Computed values

[r²SCAN] a-InGaZnO4 (low density, 4.75 g/cc), In atom (neighbours O at 2.03, 2.04, 2.11 and 2.12 Å; nearest metal Ga at 3.39 Å; 3.14 Å from the defect) at interstitial H (charge 0; as H on metal; nearest metals Zn at 1.8 Å, Zn at 1.8 Å, In at 2.7 Å, Ga at 2.9 Å and In at 3.1 Å) (remark: a learned potential made the glass; the structure isn't a minimum in HSE06; this method's Ga and In couplings were 30 to 70% too small in two measured radicals; the isotropic part lacks core polarization; this form is never the stable one in HSE06): isotropic hyperfine constant A_iso of ¹¹⁵In = -44.8 MHz, principal value of A(¹¹⁵In) with the smallest magnitude = -44.3 MHz, principal hyperfine parameter Aii of ¹¹⁵In (second largest in magnitude) = -44.6 MHz, strongest principal hyperfine coupling to the indium-115 nucleus = -45.4 MHz
[r²SCAN] In-Ga-Zn oxide (amorphous, 2:1:1 metal atomic ratio), In atom (neighbours O at 2.08, 2.12, 2.15 and 2.28 Å; nearest metal Ga at 3.06 Å; 1.82 Å from the defect) with the most spin in its sphere at an O vacancy (charge +1; the missing O was bonded to 3 In; nearest metals In at 1.8 Å, In at 2.1 Å, In at 2.3 Å, In at 3.1 Å and Ga at 3.3 Å) (remark: not checked against measurements; a learned potential made the glass; it may ionize in a larger cell; this method's Ga and In couplings were 30 to 70% too small in two measured radicals; the isotropic part lacks core polarization; this form is never the stable one in HSE06): isotropic hyperfine constant A_iso of ¹¹⁵In = 3151 MHz, principal value of A(¹¹⁵In) with the smallest magnitude = 3087 MHz, principal hyperfine parameter Aii of ¹¹⁵In (second largest in magnitude) = 3089 MHz, strongest principal hyperfine coupling to the indium-115 nucleus = 3277 MHz
[r²SCAN] In-Ga-Zn oxide (amorphous, 2:3:1 metal atomic ratio), In atom (neighbours O at 2.09, 2.16 and 2.17 Å; nearest metal Zn at 3.15 Å; 2.15 Å from the defect) with the most spin in its sphere at an O vacancy holding one H (charge 0; as H on metal; the missing O was bonded to 2 Ga and 1 Zn; nearest metals Zn at 2.1 Å, In at 2.1 Å, In at 2.5 Å, Ga at 3.2 Å and Ga at 3.6 Å) (remark: not checked against measurements; a learned potential made the glass; this method's Ga and In couplings were 30 to 70% too small in two measured radicals; the isotropic part lacks core polarization; this form is never the stable one in HSE06): isotropic hyperfine constant A_iso of ¹¹⁵In = 5739 MHz, principal value of A(¹¹⁵In) with the smallest magnitude = 5656 MHz, principal hyperfine parameter Aii of ¹¹⁵In (second largest in magnitude) = 5663 MHz, strongest principal hyperfine coupling to the indium-115 nucleus = 5899 MHz
[r²SCAN] amorphous In-Ga-Zn oxide (In:Ga:Zn = 10:1:1), In atom (neighbours O at 2.13, 2.14, 2.16, 2.23 and 2.23 Å; nearest metal Zn at 3.09 Å; 2.7 Å from the defect) at an O vacancy (charge +1; the missing O was bonded to 4 In; nearest metals In at 2.2 Å, In at 2.3 Å, In at 2.4 Å and In at 2.7 Å) (remark: not checked against measurements; a learned potential made the glass; it may ionize in a larger cell; this method's Ga and In couplings were 30 to 70% too small in two measured radicals; the isotropic part lacks core polarization; this form is never the stable one in HSE06): isotropic hyperfine constant A_iso of ¹¹⁵In = 291 MHz, principal value of A(¹¹⁵In) with the smallest magnitude = 289 MHz, principal hyperfine parameter Aii of ¹¹⁵In (second largest in magnitude) = 290 MHz, strongest principal hyperfine coupling to the indium-115 nucleus = 293 MHz
[HSE06 on r2SCAN geometries] amorphous indium-zinc oxide (2:1 In:Zn), In atom (neighbours O at 2.09, 2.11 and 2.12 Å; nearest metal Zn at 3.13 Å; 2.4 Å from the defect) with the most spin in its sphere at an O vacancy (charge +1; the missing O was bonded to 1 In and 3 Zn; nearest metals Zn at 1.9 Å, Zn at 2.4 Å, In at 2.4 Å, Zn at 2.5 Å and In at 3.3 Å) (remark: not checked against measurements; a learned potential made the glass; this method's Ga and In couplings were 30 to 70% too small in two measured radicals; the isotropic part lacks core polarization; this form is never the stable one in HSE06): isotropic hyperfine constant A_iso of ¹¹⁵In = 4142 MHz, principal value of A(¹¹⁵In) with the smallest magnitude = 4040 MHz, principal hyperfine parameter Aii of ¹¹⁵In (second largest in magnitude) = 4045 MHz, strongest principal hyperfine coupling to the indium-115 nucleus = 4341 MHz
[r²SCAN] In-Ga-Zn oxide (amorphous, 4:2:3 metal atomic ratio), In atom (neighbours O at 2.02, 2.06, 2.14, 2.15 and 2.25 Å; nearest metal In at 3.26 Å; 4.81 Å from the defect) at an O vacancy holding one H (charge 0; as H on metal; the missing O was bonded to 1 In, 1 Ga and 2 Zn; nearest metals In at 1.7 Å, In at 2.2 Å, In at 2.3 Å, Zn at 2.9 Å and Ga at 3.4 Å) (remark: not checked against measurements; a learned potential made the glass; this method's Ga and In couplings were 30 to 70% too small in two measured radicals; the isotropic part lacks core polarization; this form is never the stable one in HSE06): isotropic hyperfine constant A_iso of ¹¹⁵In = 81.2 MHz, principal value of A(¹¹⁵In) with the smallest magnitude = 78.9 MHz, principal hyperfine parameter Aii of ¹¹⁵In (second largest in magnitude) = 79.2 MHz, strongest principal hyperfine coupling to the indium-115 nucleus = 85.6 MHz
[LAK on r2SCAN geometries] amorphous indium-gallium oxide (3:1 In:Ga), In atom (neighbours O at 2.05, 2.10, 2.11, 2.11 and 2.22 Å; nearest metal In at 3.16 Å; 4.99 Å from the defect) at an O vacancy (charge +1; the missing O was bonded to 2 In and 2 Ga; nearest metals Ga at 1.8 Å, Ga at 2.2 Å, In at 2.5 Å, In at 2.6 Å and In at 3.6 Å) (remark: not checked against measurements; a learned potential made the glass; it may ionize in a larger cell; the isotropic part lacks core polarization; this form is never the stable one in HSE06): isotropic hyperfine constant A_iso of ¹¹⁵In = 184 MHz, principal value of A(¹¹⁵In) with the smallest magnitude = 180 MHz, principal hyperfine parameter Aii of ¹¹⁵In (second largest in magnitude) = 180 MHz, strongest principal hyperfine coupling to the indium-115 nucleus = 191 MHz
[HSE06 on r2SCAN geometries] In-Ga-Zn oxide (amorphous, 1:1:2 metal atomic ratio), In atom (neighbours O at 2.02, 2.05, 2.12 and 2.15 Å; nearest metal Zn at 3.14 Å; 3.97 Å from the defect) at an O vacancy holding one H (charge 0; as H on metal; the missing O was bonded to 2 Ga and 1 Zn; nearest metals Ga at 1.9 Å, Zn at 2.5 Å, Ga at 2.7 Å, Zn at 3.1 Å and Zn at 3.2 Å) (remark: not checked against measurements; a learned potential made the glass; this method's Ga and In couplings were 30 to 70% too small in two measured radicals; the isotropic part lacks core polarization; this form is never the stable one in HSE06): isotropic hyperfine constant A_iso of ¹¹⁵In = 48.3 MHz, principal value of A(¹¹⁵In) with the smallest magnitude = 46.5 MHz, principal hyperfine parameter Aii of ¹¹⁵In (second largest in magnitude) = 47.0 MHz, strongest principal hyperfine coupling to the indium-115 nucleus = 51.3 MHz
[HSE06 on r2SCAN geometries] amorphous indium-gallium oxide (1:1 In:Ga), In atom (neighbours O at 1.99, 2.05, 2.07 and 2.13 Å; nearest metal In at 3.17 Å; 3.59 Å from the defect) at an O vacancy holding one H (charge 0; as H on metal; the missing O was bonded to 3 In; nearest metals In at 1.9 Å, In at 2.1 Å, Ga at 3.2 Å, In at 3.3 Å and In at 3.5 Å) (remark: not checked against measurements; a learned potential made the glass; it may ionize in a larger cell; this method's Ga and In couplings were 30 to 70% too small in two measured radicals; the isotropic part lacks core polarization; this form is never the stable one in HSE06): isotropic hyperfine constant A_iso of ¹¹⁵In = 68.6 MHz, principal value of A(¹¹⁵In) with the smallest magnitude = 66.2 MHz, principal hyperfine parameter Aii of ¹¹⁵In (second largest in magnitude) = 66.6 MHz, strongest principal hyperfine coupling to the indium-115 nucleus = 73.0 MHz
[HSE06 on r2SCAN geometries] amorphous indium-zinc oxide (1:2 In:Zn), In atom (neighbours O at 2.06, 2.09, 2.10, 2.10 and 2.32 Å; nearest metal Zn at 2.85 Å; 2.62 Å from the defect) at interstitial H (charge 0; as H on metal; nearest metals Zn at 2.2 Å, In at 2.5 Å, In at 2.6 Å, In at 2.9 Å and Zn at 3.0 Å) (remark: a learned potential made the glass; the structure isn't a minimum in HSE06; this method's Ga and In couplings were 30 to 70% too small in two measured radicals; the isotropic part lacks core polarization; this form is never the stable one in HSE06): isotropic hyperfine constant A_iso of ¹¹⁵In = -68.5 MHz, principal value of A(¹¹⁵In) with the smallest magnitude = -67.8 MHz, principal hyperfine parameter Aii of ¹¹⁵In (second largest in magnitude) = -68.4 MHz, strongest principal hyperfine coupling to the indium-115 nucleus = -69.4 MHz
[r²SCAN] amorphous In-Ga oxide (In:Ga = 1:2), In atom (neighbours O at 2.14, 2.16, 2.20, 2.35 and 2.54 Å; nearest metal In at 3.05 Å; 2.26 Å from the defect) with the most spin in its sphere at an O vacancy (charge +1; the missing O was bonded to 4 In; nearest metals In at 2.2 Å, In at 2.3 Å, In at 2.3 Å, Ga at 3.3 Å and Ga at 3.6 Å) (remark: not checked against measurements; a learned potential made the glass; it may ionize in a larger cell; this method's Ga and In couplings were 30 to 70% too small in two measured radicals; the isotropic part lacks core polarization; this form is never the stable one in HSE06): isotropic hyperfine constant A_iso of ¹¹⁵In = 2528 MHz, principal value of A(¹¹⁵In) with the smallest magnitude = 2487 MHz, principal hyperfine parameter Aii of ¹¹⁵In (second largest in magnitude) = 2491 MHz, strongest principal hyperfine coupling to the indium-115 nucleus = 2607 MHz
[LAK on r2SCAN geometries] In-Ga-Zn oxide (amorphous, 2:1:2 metal atomic ratio), In atom (neighbours O at 2.11, 2.11, 2.19, 2.21, 2.23 and 2.59 Å; nearest metal Zn at 2.94 Å; 4.19 Å from the defect) at an O vacancy (charge +1; the missing O was bonded to 2 In and 1 Ga; nearest metals In at 1.7 Å, In at 2.1 Å, Ga at 2.1 Å, Ga at 3.2 Å and Zn at 3.4 Å) (remark: not checked against measurements; a learned potential made the glass; it may ionize in a larger cell; the isotropic part lacks core polarization; this form is never the stable one in HSE06): isotropic hyperfine constant A_iso of ¹¹⁵In = 34.0 MHz, principal value of A(¹¹⁵In) with the smallest magnitude = 33.4 MHz, principal hyperfine parameter Aii of ¹¹⁵In (second largest in magnitude) = 33.7 MHz, strongest principal hyperfine coupling to the indium-115 nucleus = 35.0 MHz
[r²SCAN] In-Ga-Zn oxide (amorphous, 1:3:2 metal atomic ratio), In atom (neighbours O at 2.11, 2.12, 2.18, 2.19, 2.29 and 2.44 Å; nearest metal Ga at 2.97 Å; 2.44 Å from the defect) at an O vacancy (charge +1; the missing O was bonded to 1 In and 3 Ga; nearest metals Ga at 1.6 Å, Ga at 1.8 Å, Ga at 2.3 Å, In at 2.4 Å and Ga at 3.2 Å) (remark: not checked against measurements; a learned potential made the glass; this method's Ga and In couplings were 30 to 70% too small in two measured radicals; the isotropic part lacks core polarization; this form is never the stable one in HSE06): isotropic hyperfine constant A_iso of ¹¹⁵In = -43.7 MHz, principal value of A(¹¹⁵In) with the smallest magnitude = -41.7 MHz, principal hyperfine parameter Aii of ¹¹⁵In (second largest in magnitude) = -43.9 MHz, strongest principal hyperfine coupling to the indium-115 nucleus = -45.5 MHz
[r²SCAN] amorphous indium-zinc oxide (1:1 In:Zn), In atom (neighbours O at 2.03, 2.07, 2.10, 2.22 and 2.35 Å; H at 2.42 Å; nearest metal Zn at 3.18 Å; 2.42 Å from the defect) at interstitial H (charge 0; as H on metal; nearest metals Zn at 1.6 Å, Zn at 1.9 Å, In at 2.4 Å, Zn at 3.1 Å and Zn at 3.2 Å) (remark: a learned potential made the glass; the structure isn't a minimum in HSE06; this method's Ga and In couplings were 30 to 70% too small in two measured radicals; the isotropic part lacks core polarization; this form is never the stable one in HSE06): isotropic hyperfine constant A_iso of ¹¹⁵In = -70.0 MHz, principal value of A(¹¹⁵In) with the smallest magnitude = -67.0 MHz, principal hyperfine parameter Aii of ¹¹⁵In (second largest in magnitude) = -71.0 MHz, strongest principal hyperfine coupling to the indium-115 nucleus = -72.0 MHz
[LAK on r2SCAN geometries] amorphous In-Zn oxide (In:Zn = 1:3), In atom (neighbours O at 2.05, 2.09, 2.13, 2.31 and 2.45 Å; nearest metal Zn at 2.96 Å; 5.03 Å from the defect) at an O vacancy (charge +1; the missing O was bonded to 2 In and 2 Zn; nearest metals In at 1.8 Å, Zn at 2.3 Å, In at 2.6 Å, Zn at 3.2 Å and Zn at 3.3 Å) (remark: not checked against measurements; a learned potential made the glass; it may ionize in a larger cell; the isotropic part lacks core polarization; this form is never the stable one in HSE06): isotropic hyperfine constant A_iso of ¹¹⁵In = 57.9 MHz, principal value of A(¹¹⁵In) with the smallest magnitude = 56.2 MHz, principal hyperfine parameter Aii of ¹¹⁵In (second largest in magnitude) = 56.6 MHz, strongest principal hyperfine coupling to the indium-115 nucleus = 61.0 MHz